According to optB88-vdW//rev-vdW-DF2, SiH3CH3(ads) → SiH2CH3(ads) + H(ads) on Mo3Si(110) (Si termination, Si precoverage 17.7 nm⁻²) (1.35 nm² cell) (remark: the same calculation in rev-vdW-DF2 missed its lab check on clean surfaces' barriers; the search may have missed a lower arrangement of the layer; it binds differently on the clean surface) has an ETS(covered) − ETS(clean), both relative to the gas phase of 1.21 eV.
At the HSE06 on r²SCAN geometries level, an extra Sc atom in OSG (SiCOH) with a CH3:Si ratio of 1:3 (charge +2, Fermi level at mid-gap, mean over cells' lowest sites) (remark: not checked against measurements; the glass is a bond-switching model) shows a solution energy (atomic Sc reference) of -3.43 eV.
According to DFT (PBEsol), the step running along [0-11] that results from misorientation towards (100) on the (211) surface of cubic W (Im-3m) (unreconstructed, one layer high, from the vicinal (833) surface with terraces 10.0 Å wide, mean over the W atoms with 12 neighbours within 3.28 Å) has a displacement u⊥ from the bulk lattice site (normal to the vicinal plane, positive outwards) of 0.02 Å, an average bond length change relative to bulk of -0.7 % and a centroid of the occupied d-projected DOS with respect to EF of -2.71 eV.
At the r²SCAN+rVV10//rev-vdW-DF2 level, the reaction Ir(C2H4)2(acac)* → Ir(C2H4)2* + acac* on Ir(111) precovered with 5.6 CO per nm² (1.61 nm² cell, acac: acetylacetonate) (remark: the same calculation in rev-vdW-DF2 missed its lab check on clean surfaces' barriers; DFT didn't follow the whole path; it binds differently on the clean surface) shows an ETS(covered) − ETS(clean), both relative to the gas phase of 1.01 eV.